Calculated properties

[r²SCAN] HfSiO4–largely disordered Cu3La interface, interfacial oxygen 7 nm⁻² (remark: a learned potential made the glass): work function of the parted electrode = 2.692 eV
[r²SCAN] HfSiO4–largely disordered AlPt interface, interfacial oxygen 2 nm⁻² (remark: a learned potential made the glass): work function of the parted electrode = 4.803 eV, unrelaxed work of separation = 2.325 J/m²
[r²SCAN] Al2O3–crystalline Ti interface, interfacial oxygen 2 nm⁻² (remark: a learned potential made the glass): work function of the parted electrode = 3.911 eV, unrelaxed work of separation = 3.781 J/m²
[r²SCAN] HfO2–Ni3Be interface (remark: a learned potential made the glass): work function of the parted electrode = 4.384 eV, unrelaxed work of separation = 2.480 J/m²
[r²SCAN] HfO2–crystalline Zr3NbN4 interface, interfacial oxygen 7 nm⁻² (remark: a learned potential made the glass): work function of the parted electrode = 4.951 eV
[r²SCAN] ZrO2–CaMn interface (remark: a learned potential made the glass): work function of the parted electrode = 2.911 eV, unrelaxed work of separation = 3.160 J/m²
[r²SCAN] HfO2–crystalline Cu interface, interfacial oxygen 4.5 nm⁻² (remark: a learned potential made the glass): work function of the parted electrode = 5.857 eV, unrelaxed work of separation = 2.738 J/m²
[r²SCAN] ZrO2–Be3Zr interface (remark: a learned potential made the glass): work function of the parted electrode = 3.794 eV, unrelaxed work of separation = 3.535 J/m²